First-principles data

r2SCAN meta-GGA run on B2Al5As4Sb3 (R3m, no. 160) finished: density = 4.284 g/cm³, mean distance to the nearest neighbour = 2.394 Å, lattice constant a = 3.988 Å, lattice constant c = 69.34 Å, mean distance from the B site to its 4 nearest neighbours = 2.369 Å
HSE03+SOC run on Hf2CrIn (P4/mmm, no. 123), +2.4% uniaxial strain along [100], other dimensions held finished: computed band gap = 0.00 eV
PBEsol+DMFT run on Lu3FeSb (Pm-3m) finished: largest lasting moment of a d shell in the paramagnet = 0.219 μB, largest instantaneous moment of a d shell = 1.631 μB, mass enhancement of the quasiparticles = 1.103
MACE-MPA-0 (machine-learned potential) run on LuMn2Si2 (I4/mmm, no. 139) finished: formation energy = -0.66 eV per atom
PET-OMat-S (machine-learned potential) run on In2N (I41/amd, no. 141), on the lattice of Sc2N (remark: without LO-TO splitting) finished: highest zone-center phonon = 491 cm⁻¹
PET-OMAD-S (machine-learned potential) run on kesterite Ag2ZnGeSe4 finished: formation energy = -0.29 eV per atom
DFT-LDA run on RbKMgH4 (I4mm), at 20 GPa finished: computed smallest direct gap = 3.325 eV
r2SCAN meta-GGA run on Ba2Pd (I4/mmm, no. 139), on the lattice of Sr2Pd (remark: without LO-TO splitting) finished: highest zone-center phonon = 117 cm⁻¹